Simulation summary

* monoclinic Si6GeCSn4 (Pm, monoclinic), m/n superlattice, m = 1, n = 1: revPBE formation energy per atom 0.29 eV/atom
* TaWMo (Fmm2): GGA-PBE (remark: doubtful: it includes the strain energy of another functional's geometry) formation energy per atom -0.05 eV/atom